{"formula": "tantalum vanadium molybdenum oxide TaVMoO8", "sg": "Cm", "case": "at 10 GPa", "xc": "DFT (PBEsol)", "volume [Å³/atom]": 12.5}
{"formula": "cadmium indium gallium oxide Cd2InGaO5", "sg": "P63/mmc", "xc": "DFT (PBE)", "remark": "doubtful: the gap is so narrow that the bands may be inverted", "conduction-band effective mass [m_e]": 0.10}
{"formula": "Sr2ZnWO6", "sg": "P21/c", "case": "-1% biaxial strain in the (001) plane", "xc": "HSE06@PBE", "remark": "doubtful: the step to a band edge, which was taken from another method's bands, may not hold here", "calculated E_gap [eV]": 4.95}
{"formula": "ordered Sc0.5Al0.5N", "sg": "R3m", "case": "at 1.5 GPa", "xc": "GLLB-SC", "calculated minimum direct band gap [eV]": 5.667}
{"formula": "ZrSnSe4", "case": "sheet, -0.8% biaxial strain in its plane", "xc": "PBE+SOC", "calculated E_gap [eV]": 0.00}
{"formula": "α-copper indium diselenide", "case": "+1% biaxial strain in the (110) plane", "xc": "PET-OMAD-S (machine-learned potential)", "E(ε) − E(0) [meV/atom]": 1.443, "avg. in-plane stress (+ = tension) [GPa]": 0.956}
{"formula": "yttrium scandium aluminum nitride YSc4AlN6", "sg": "C2", "xc": "DFT (PBE)", "calculated E_gap [eV]": 0.31}
{"formula": "lanthanum scandium silicide LaScSi", "sg": "I4/mmm", "xc": "DFT (PBE)", "density of states within about 0.2 eV of the Fermi energy [states/eV per atom]": 1.280}
{"formula": "rutile niobium dioxide", "sg": "P42/mnm", "xc": "DFT (LDA)", "ρ [g/cc]": 6.043, "nearest-neighbor distance averaged over all atoms [angstrom]": 1.999, "lattice constant a [angstrom]": 4.888, "unit-cell parameter c [angstrom]": 2.873, "average distance from the Nb site to its 6 nearest neighbors [angstrom]": 2.031, "expt.": "density 5.9 g/cm³ (rutile type), a = 4.84, c = 2.99 Å (rutile type, powder)"}
{"formula": "SnPb2S3", "sg": "I4/mmm", "case": "+1.5% uniaxial strain along [001], other dimensions held", "xc": "DFT (PBE)", "remark": "doubtful: the gap is so narrow that the bands may be crossed or inverted", "calculated minimum direct band gap [eV]": 0.112}
{"formula": "intermetallic Mn3CuZn4", "sg": "Cmmm", "xc": "DFT (PBEsol)", "magnetic moment [μB per atom]": 1.05}
{"formula": "barium aluminum titanium oxide Ba3Al2TiO8", "sg": "Cm", "case": "-1% biaxial strain in the (001) plane", "xc": "MACE-MPA-0 (machine-learned potential)", "E(ε) − E(0) [meV/atom]": 1.162, "avg. in-plane stress (+ = tension) [GPa]": -1.201}